Computed values

crystal & symmetry & system & functional & volume per atom [Å³/atom] \\
\hline
Sn2Si3 & #160 & - & HSE & 25.6 \\
ZrHfBa2O6 & #225 & at 10 GPa & PET-OMat-S (machine-learned potential) & 14.2 \\